Computed values

Calculations on tetragonal LaMg2RhSr in P4/mmm, No. 123 with r2SCAN yield an absorption of a small sphere in water (400 to 700 nm) of 23 μm²/μm³ and an absorption of a small sphere in water (700 to 1350 nm) of 10 μm²/μm³.
With r2SCAN, we obtain for tetragonal Ga5Mn2Ta in I4/mmm, No. 139 an absorption of a small sphere in water (400 to 700 nm) of 11 μm²/μm³ and an absorption of a small sphere in water (700 to 1350 nm) of 4.2 μm²/μm³.
Calculations on Zr3Ga7 in C2/m with r2SCAN yield an absorption of a small sphere in water (400 to 700 nm) of 11 μm²/μm³ and an absorption of a small sphere in water (700 to 1350 nm) of 4.6 μm²/μm³.
With r2SCAN, we obtain for tetragonal CuPd4Zn3 in I4/mmm, No. 139 an absorption of a small sphere in water (400 to 700 nm) of 23 μm²/μm³ and an absorption of a small sphere in water (700 to 1350 nm) of 5.5 μm²/μm³.
With r2SCAN, we obtain for orthorhombic Ag5Li5Sr2 in Pmmm, No. 47 an absorption of a small sphere in water (400 to 700 nm) of 48 μm²/μm³ and an absorption of a small sphere in water (700 to 1350 nm) of 3.3 μm²/μm³.
Calculations on tetragonal Au3Ba2GaGe4 in P-4m2, No. 115 with r2SCAN yield an absorption of a small sphere in water (400 to 700 nm) of 18 μm²/μm³ and an absorption of a small sphere in water (700 to 1350 nm) of 6.1 μm²/μm³.
With r2SCAN, we obtain for tetragonal Cu4LaZn8 in I4/mmm, No. 139 an absorption of a small sphere in water (400 to 700 nm) of 16 μm²/μm³ and an absorption of a small sphere in water (700 to 1350 nm) of 4.1 μm²/μm³.
Calculations on monoclinic GaInSr in C2/m, No. 12 with r2SCAN yield an absorption of a small sphere in water (400 to 700 nm) of 11 μm²/μm³ and an absorption of a small sphere in water (700 to 1350 nm) of 3.9 μm²/μm³.
With r2SCAN, we obtain for monoclinic Ge3PtY3 in C2/m, No. 12 an absorption of a small sphere in water (400 to 700 nm) of 13 μm²/μm³ and an absorption of a small sphere in water (700 to 1350 nm) of 7.3 μm²/μm³.
Calculations on trigonal CaCu8Sc3 in P3m1, No. 156 with r2SCAN yield an absorption of a small sphere in water (400 to 700 nm) of 23 μm²/μm³ and an absorption of a small sphere in water (700 to 1350 nm) of 5.0 μm²/μm³.
Calculations on LaNbRu2 in P4/mmm with r2SCAN yield an absorption of a small sphere in water (400 to 700 nm) of 10 μm²/μm³ and an absorption of a small sphere in water (700 to 1350 nm) of 3.7 μm²/μm³.
Calculations on Sc2IrCu in P4/mmm with r2SCAN yield an absorption of a small sphere in water (400 to 700 nm) of 20 μm²/μm³ and an absorption of a small sphere in water (700 to 1350 nm) of 7.4 μm²/μm³.